Computed values

crystal	functional	remark	result
free-standing 2H-MoS2 monolayer with Ir at the Mo site	HSE	a hybrid suits the metal reservoir poorly; not checked against measurements	ΔEf(q = 0) with μ_Ir from fcc Ir and μ_Mo from bcc Mo 4.28 eV
substrate-free 1L 2H-WSe2 with one Mo adatom	HSE	the same atoms are lower as another defect; not checked against measurements	formation energy of the neutral defect relative to bulk bcc Mo 4.93 eV
free-standing 2H-WS2 monolayer with F at the S site	r2SCAN+rVV10	not checked against measurements	neutral formation energy from F2 gas and α-S -0.24 eV